Calculated properties

At the optPBE-vdW level, the (010) MoCoNi2Si5 surface (#44) (film thickness 7.6 Å) (remark: doubtful: it includes the strain energy of another functional's geometry) shows an E_surf of 1.50 J m-2. At the rev-vdW-DF2 level, HfTiSnSe6 (#8) shows a DOS within ~0.4 eV of E_F of 0.263 states/eV per atom.